DFT results

Q: What does r2SCAN+D3(BJ) give for the neutral v$_{\mathrm{Sr}}$ defect (23-fold site) in O$_{8}$Si$_{2}$Sr$_{3}$V (P$\bar{3}$m1, trigonal) (42-atom cell)?
A: The total spin magnetic moment of the cell is 7 μB.

Task: estimate the PET-OMAD-S (machine-learned potential) result for the (0 0 1) surface plane of Ag$_{2}$SrTe$_{2}$ (C2/c, monoclinic) (6.8 Å film).
Answer: surface energy σ 0.1 J m⁻²

Q: What does GGA-PBEsol give for the (1 0 0) surface plane of Cd$_{2}$Hg$_{2}$MgS$_{5}$ (Imm2, orthorhombic) (8.2 Å film)?
A: The surface energy σ is 0.4 J m⁻².

Q: What does HSE06 give for the Hf$_{\mathrm{Ta}}$ defect (site 1 of 3) in C$_{2}$N$_{3}$Nb$_{2}$Ta$_{3}$ (P3m1, trigonal) (1 in 12)?
A: The substitution energy E$_{sub}$ is 0.5 eV.